Simulation summary

With HSE, we obtain for a regular Si-Si bond with added Cl near the SiO2/Si(001) interface (model 3) (1.6 angstroms inside the silicon from interface 1) (remark: one site in one model; the passivant doesn't stay bonded at the defect; the defect moves or rebonds away from this site; its depth differs with its charge; not checked against measurements) a defect passivation energy with chemical potentials set by Cl2 molecules (Fermi energy at Si midgap, negative if exothermic) of -0.10 eV and a ΔE_pass (from HCl, 1/2 H2 released, EF at Si midgap, negative if exothermic) of 0.88 eV.